{"compound": "AbbA BccB-stacked GaSe-type Ga2SSe bilayer, upper layer Se-Ga-Ga-S and lower layer S-Ga-Ga-Se from the bottom", "system": "stacking sequence read from the bottom up, capital letters denote anions", "method": "rev-vdW-DF2 with spin-orbit coupling", "remark": "not checked against measurements", "difference in mean electrostatic potential at the atomic sites (upper layer minus lower) [mV]": -24.3}
{"compound": "In2S3/In2S3 bilayer with α-In2Se3-type layers, octahedral sides outward and stacking sequence AcBbA BcCaB", "system": "layers pressed together at 8 GPa, registry given from bottom to top, anions as capital letters", "method": "HSE06 on r²SCAN+rVV10 geometries", "remark": "not checked against measurements; a layer's own planes slip at some shifts, so it may keep its form only by symmetry", "difference in mean electrostatic potential at the atomic sites (upper layer minus lower) [mV]": 76.3}
{"compound": "rhombohedrally stacked bilayer MoSi2N4 (AbBcBbA–BcCaCcB)", "system": "strain: -4% biaxial, stacking order: bottom → top, anions: uppercase", "method": "HSE06 on r²SCAN+rVV10 geometries", "remark": "not checked against measurements", "difference in mean electrostatic potential at the atomic sites (upper layer minus lower) [mV]": 76.3}